1. baddeleyite-type hafnium oxide, complex formed by barium incorporated on the hafnium sublattice and titanium incorporated on the hafnium sublattice: hybrid DFT (HSE06) (remark: the host may rearrange around Ba_Hf–Ti_Hf(0)) total magnetisation (charge state 0) 0 Bohr magnetons